DFT results

Q: What does HSE06-D3(BJ)//r²SCAN+rVV10 give for the etch step (*O)2HfF2 + HF(g) → (*O)HfF3 + *OH (HF breaking the Hf-O back bond; once the site has reacted with 1 HF; Hf in place of the reacting Si atom; the site also has a dative bond to *OH) on α-cristobalite SiO2(101) surface with 4.9 single silanols/nm² (A_cell = 1.63 nm²)?
A: The calculated E_gap (thin slab, incl. surface states, before reaction) is 7.62 eV, the E_HOMO − E_vac of the slab before reaction is -9.23 eV, the E_LUMO − E_vac of the slab before reaction is -1.62 eV and the calculated E_gap (thin slab, incl. surface states, products adsorbed) is 7.57 eV.